Calculated properties

r2SCAN+D3(BJ) gives a neutral Se vacancy (site 7 of 7) in Ga4Al4TeSe7 [P3m1] (48-atom cell) a mean outward shift of the defect site's first shell of neighbours of -0.302 Å and a largest shift of a host atom of 0.304 Å.